When the recoil ejection of SiF from the surface of Si(111), with one Cl on each top Si atom, then modified (Cl replaced by F: 5.2 per nm²) (kick along the outward normal to the group SiF as a whole, which has 3 Si-Si bonds to the surface and whose Si lies 2.06 Å below the highest atom, 1.15 nm² cell at 0 K) is calculated with r2SCAN, the average Si-Si bond length to the surface before the kick is 2.35 Å, the d_Si–F (intragroup, before kick) is 1.61 Å and the group Bader charge q_Bader before recoil is -0.09 e.